Simulation summary

r²SCAN+U predicts that Bi2ZnCrO6 (P1, triclinic) has a number of electrons in occupied 6s states per Bi atom of 1.8, a mean energy of the filled bismuth 6s states measured from the valence band edge of -8.85 eV, a number of electrons in occupied 6p states per Bi atom of 1.4, a mean energy of the filled bismuth 6p states measured from the valence band edge of -4.08 eV, a number of electrons in occupied 3d states per Zn atom of 9.9 and a mean energy of the filled zinc 3d states measured from the valence band edge of -5.22 eV.
r²SCAN+rVV10 gives orthorhombic Ta2NiSe5 a bare plasma frequency ωpl of 1.17 eV, a Fermi-surface rms average of vF of 2.50 ×10⁵ m/s, a ρλ of 102 ×10⁻¹⁶ Ω m², an ωp,min of 0.33 eV, a highest plasma frequency ωp in any direction of 1.91 eV and a product of bulk resistivity and mean free path (ρ0λ) along the optimal axis of 40.6 ×10⁻¹⁶ Ω m².
DFT-r2SCAN predicts that La4AgAu3 (Pm, monoclinic) has a bare plasma frequency ωpl of 2.45 eV, a Fermi-surface rms average of vF of 3.10 ×10⁵ m/s, a ρλ of 28.4 ×10⁻¹⁶ Ω m², an ωp,min of 2.19 eV, a highest plasma frequency ωp in any direction of 2.64 eV and a product of bulk resistivity and mean free path (ρ0λ) along the optimal axis of 24.2 ×10⁻¹⁶ Ω m².
r²SCAN+rVV10 gives BiCdCl (Cm) an E_form of -0.63 eV per atom.